crystal  space group  system  functional  remark  result
InAs  F-43m  Tl on In's site at the coherent twin boundary on (111), a rotation twin, charge 0  DFT (r2SCAN)  -  Bader charge of Tl (on the site nearest the fault plane) 0.45 e; distance from Tl to its nearest atom (on the site nearest the fault plane) 2.698 Å; Bader charge of Tl (far from the fault) 0.45 e; distance from Tl to its nearest atom (far from the fault) 2.696 Å; relaxation volume (far from the fault) 4.2 Å³
added Tl atom in a-Si3N4  -  q = +1, mean over supercells  DFT (r2SCAN)  a learned potential made the glass; the guest binds to a flaw of the glass in some cells  Bader charge of Tl (at the start of migration) 0.64 e; net spin moment (at the start of migration) 0 μB; distance from Tl to its nearest atom (at the start of migration) 2.50 Å; strain energy of the glass (at the start of migration) 0.36 eV